Computed values

[PBE] (001)-oriented Co surface (Fd-3m), film thickness 4.3 Å: density of states within about 0.2 eV of the Fermi level = 1.326 states/eV per atom, spin polarisation near the Fermi level = -76.51 %, largest spin moment on one atom = 1.847 μB
[r2SCAN] (001)-oriented Fe surface (Fm-3m), film thickness 8.5 Å (remark: doubtful): density of states within about 0.2 eV of the Fermi level = 2.145 states/eV per atom
[PBE] CoNiSi4, (11-20)-cut slab, ~9 Å thick ({110} of the parent cubic lattice): density of states within about 0.2 eV of the Fermi level = 0.391 states/eV per atom
[r2SCAN] IrCu (P4/mmm): density of states within about 0.2 eV of the Fermi level = 1.444 states/eV per atom, mean Fermi velocity = 3.611 10⁵ m/s
[PBE] (001)-oriented NaCl-type YSb surface, film thickness 12.4 Å: density of states within about 0.2 eV of the Fermi level = 0.121 states/eV per atom
[PBEsol] (100)-oriented YFe2Si2 surface (I4/mmm), film thickness 9.8 Å (remark: doubtful): density of states within about 0.2 eV of the Fermi level = 1.127 states/eV per atom
[PBEsol] Pt2Al3 (P-3m1), (0001) surface, 15.7 Å film: density of states within about 0.2 eV of the Fermi level = 0.177 states/eV per atom
[LDA] SrNi2Ge2 (I4/mmm): density of states within about 0.2 eV of the Fermi level = 0.624 states/eV per atom